Simulation summary

1. amorphous In-Ga-Zn oxide (In:Ga:Zn = 4:1:1), In atom (neighbours O at 2.10, 2.14, 2.32, 2.33 and 2.44 Å; H at 1.85 Å; nearest metal In at 3.15 Å; 1.85 Å from the defect) at an O vacancy holding one H (charge +1; as H on metal; the missing O was bonded to 3 In; nearest metals In at 2.1 Å, In at 2.3 Å, In at 2.5 Å, In at 3.1 Å and In at 3.2 Å): r2SCAN ΔSCF (remark: not checked against measurements; a learned potential made the glass; without the cell's charged background, about 0.2 eV higher per unit of positive charge) In 3d core-level binding energy shift relative to the In average in the defect-free film 0.33 eV
2. amorphous In-Ga-Zn oxide (In:Ga:Zn = 3:1:1), In atom (with a share of the trapped electrons; neighbours O at 2.10, 2.16, 2.21, 2.32 and 2.43 Å; nearest metal In at 2.93 Å; 2.58 Å from the defect) at interstitial H (charge -1; as a hydroxyl; nearest metals Ga at 2.5 Å, In at 2.6 Å, In at 2.6 Å, Ga at 2.6 Å and In at 3.1 Å): LAK ΔSCF on r2SCAN geometries (remark: not checked against measurements; a learned potential made the glass; metals trap two of the electrons, and in HSE06 such forms are almost never as stable as charge +1; without the cell's charged background, about 0.2 eV higher per unit of positive charge) In 3d core-level binding energy shift relative to the In average in the defect-free film 0.00 eV